DFT results

Formula & Case & Method & Shortest bond length from Si to the ligand's amine N [Å] & Longest bond length from Si to the ligand's amine N [Å] & Minimum Si–OH bond distance [Å] & Longest Si–O(hydroxo) distance [Å] \\
\hline
aqueous [Si(C$_2$H$_4$NO$_2$)$_2$(OH)$_3$]⁻ ion & trigonal bipyramidal, singlet, ligand bound by 2 amine N; ligand, in any protonation state: glycinate & B3LYP-D4/C-PCM with no outer waters & 1.977 & 1.998 & 1.643 & 1.663 \\